DFT results

Q: What does PET-MAD-S 1.6 (machine-learned potential) give for tetragonal GaAl3N2Sb2 [P-4m2, #115] (remark: without LO-TO splitting)?
A: The top optical phonon is 697 cm-1.

Q: What does r²SCAN give for MgZn5S2Se4 [Cm] (remark: without LO-TO splitting)?
A: The top optical phonon is 349 cm-1.

Q: What does PBEsol give for monoclinic Rb2NaInI4 [P2/m, #10] (biaxial ε∥ = -1.5%, (100) plane) (remark: without LO-TO splitting)?
A: The top optical phonon is 118 cm-1.

Q: What does r²SCAN give for hexagonal CaLiP [P63/mmc, #194] (remark: without LO-TO splitting)?
A: The top optical phonon is 465 cm-1.

Q: What does HSE06 give for Mo2GaC MAX phase [P63/mmc] (+2% uniaxial strain along [1-100], other dimensions held) (remark: without LO-TO splitting)?
A: The top optical phonon is 629 cm-1.

Task: estimate the r²SCAN result for trigonal Sn3Be3Se4Te2 [P3m1, #156] (remark: without LO-TO splitting).
Answer: top optical phonon 544 cm-1

Q: What does PBEsol give for L10 CoPd (remark: without LO-TO splitting)?
A: The top optical phonon is 236 cm-1.

Q: What does r²SCAN give for NaCl-type chromium monocarbide (remark: without LO-TO splitting)?
A: The top optical phonon is 434 cm-1.

Q: What does HSE06 give for monoclinic InAlSe3 [Cc, #9] (remark: without LO-TO splitting)?
A: The top optical phonon is 408 cm-1.

Task: estimate the PBEsol result for rhombohedral AlB3As4 [R3m, #160] (under 20 GPa) (remark: without LO-TO splitting).
Answer: top optical phonon 767 cm-1

Task: estimate the PBEsol result for orthorhombic ScZnGaO4 [Imma, #74] (remark: without LO-TO splitting).
Answer: top optical phonon 653 cm-1

Q: What does PBEsol give for hexagonal yttrium sulfide fluoride [P-6m2, #187] (remark: without LO-TO splitting)?
A: The top optical phonon is 391 cm-1.

Q: What does PBEsol give for hexagonal YIr2Al3 [P6/mmm, #191] (remark: without LO-TO splitting)?
A: The top optical phonon is 492 cm-1.

Task: estimate the r²SCAN result for trigonal Cd2Hg2SeTe3 [P3m1, #156] (remark: without LO-TO splitting).
Answer: top optical phonon 164 cm-1

Task: estimate the PET-OMat-S (machine-learned potential) result for trigonal NiAu2AgIn [P3m1, #156] (remark: without LO-TO splitting).
Answer: top optical phonon 184 cm-1

Q: What does MACE-MPA-0 (machine-learned potential) give for tetragonal CuAu2AsSe4 [I-42m, #121] (remark: without LO-TO splitting)?
A: The top optical phonon is 181 cm-1.